DFT results

PBEsol on rescaled r²SCAN geometries run on single N atom inserted into amorphous W2C, in equilibrium with ideal N2(g), most favorable site 50% filled, mean across cells (remark: not checked against measurements; a most stable site has a host atom moved to another place, and a lower one may have been missed; a learned potential made the glass) finished: log₁₀(p/bar) of the gas at 25 °C = -35.2, log₁₀(p/bar) of the gas at 100 °C = -26.3, log₁₀(p/bar) of the gas at 400 °C = -10.5
PBEsol on rescaled r²SCAN geometries run on single Ar atom inserted into amorphous Ti35Al15N50, mean over cells, most stable site half filled in equilibrium with ideal Ar gas (remark: not checked against measurements; a site's energy may be too low, if the glass itself settled; a cell of the glass isn't fully settled; a most stable site has a host atom moved to another place, and a lower one may have been missed; the glass itself settled at a site, which makes this unsure; a learned potential made the glass) finished: log₁₀(p/bar) of the gas at 25 °C = 41.1, log₁₀(p/bar) of the gas at 100 °C = 34.2, log₁₀(p/bar) of the gas at 400 °C = 21.9
RPBE on rescaled r²SCAN geometries run on single Cl atom inserted into amorphous Ta50C25N25, in equilibrium with ideal Cl2(g), most favorable site 50% filled, mean across cells (remark: not checked against measurements; a site's energy may be too low, if the glass itself settled; a most stable site has a host atom moved to another place, and a lower one may have been missed; the glass itself settled at a site, which makes this unsure; a learned potential made the glass) finished: log₁₀(p/bar) of the gas at 25 °C = 3.4, log₁₀(p/bar) of the gas at 100 °C = 4.6, log₁₀(p/bar) of the gas at 400 °C = 6.6
PBEsol on rescaled r²SCAN geometries run on single O atom inserted into amorphous Pd80Si20, mean across models, occupation ½ of the energetically most favourable site, ideal triplet O2 gas (remark: not checked against measurements; a learned potential made the glass) finished: log₁₀(p/bar) of the gas at 25 °C = -13.4, log₁₀(p/bar) of the gas at 100 °C = -8.9, log₁₀(p/bar) of the gas at 400 °C = -1.1